Crystal	Space group	System	Theory	Remark	Result
hexagonal GaN	-	Nᵢ-Hᵢ associate, charge +1, spin 1/2, about C1 symmetry, nucleus: Ga with 4 N at 1.91 to 1.92 Å, 1.91 Å from the atom with the most spin	DD-PBE0 on HSE06 geometries	-	quadrupole coupling eQVzz/h of ⁶⁹Ga 21.5 MHz; net spin on the atom (in its Voronoi cell) -0.003 electrons
tetragonal TiAl	P4/mmm, #123	Ti randomly substituted for Al, 5.9 per 100 lattice sites, or 12% of the Al sites	PBEsol	-	density of states at the Fermi level 0.96 states/(eV atom)
the aqueous cleavage of the Si-N bond of Si(NH2)3-NHSi(OH)3 (a cluster model of silicon nitride) by F⁻	-	3 further explicit waters, etchant at 1 mol/L, associative path	PBE0-D3(BJ)/SMD//B3LYP-D4	this method missed its lab check; the change with temperature is unreliable; ωB97M-V's Si-N barriers are far below those from measured etch rates	log10 of the Eyring rate per bond in s⁻¹ (80 °C, 1 mol/L of etchant) 3.4
MoO2Br2 adsorbed on Si-terminated tetragonal MoSi2(112)	-	-	detailed balance with unit sticking on optB88-vdW//rev-vdW-DF2	the same calculation in rev-vdW-DF2 missed its lab check on binding energies; some starts fell apart, so it may be short-lived	log10 of the desorption rate constant in s⁻¹ (200 °C) -14.1; log10 of the desorption rate constant in s⁻¹ (300 °C) -8.5; log10 of the desorption rate constant in s⁻¹ (400 °C) -4.6
wurtzite ZnO with 66.7% Mg on the cation sublattice	-	(0001) film at +2% biaxial strain, one quasi-random Mg32Zn16O48 cell, uniform polarization reversal through the layered hexagonal structure	LDA	not checked against measurements	switching barrier 30.0 meV per formula unit; energy of the reversed state relative to the start, with the dopants left in place -0.3 meV per formula unit
isolated system of one neutral beryllium atom and one neutral thallium atom	-	lowest electronic state found, head-on collision, by centre-of-mass energy	scalar-relativistic r²SCAN	not checked against measurements; lacks spin-orbit coupling, which matters here	distance of closest approach (at 1 eV) 1.868 Å; distance of closest approach (at 3 eV) 1.669 Å; distance of closest approach (at 10 eV) 1.391 Å; distance of closest approach (at 30 eV) 1.119 Å; distance of closest approach (at 100 eV) 0.842 Å; distance of closest approach (at 300 eV) 0.615 Å
α-quartz SiO₂	P3₂21, #154	Vac_O-P_Si associate, charge 0, spin 1/2, about C1 symmetry, nucleus: O with 1 P at 1.60 Å and 1 Si at 1.63 Å, 3.43 Å from the atom with the most spin	DD-PBE0 on HSE06 geometries	-	isotropic ¹⁷O hyperfine coupling a 4.90 MHz; axial ¹⁷O hyperfine coupling b (A∥ = a + 2b) -3.54 MHz; quadrupole coupling eQVzz/h of ¹⁷O -7.77 MHz; net spin on the atom (in its Voronoi cell) 0.020 electrons
reaction Rh(C2H4)2(Cp)* → Rh(cyclo[CCHCHCHCH])(C2H4)2* + H* on Rh(111) precovered with 1.3 (Cp) per nm²	-	1.57 nm² cell	optB88-vdW//rev-vdW-DF2	the same calculation in rev-vdW-DF2 missed its lab check on clean surfaces' barriers	activation barrier from the adsorbed reactant 0.48 eV; energy of the transition state less that on the clean surface, both relative to the gas 0.17 eV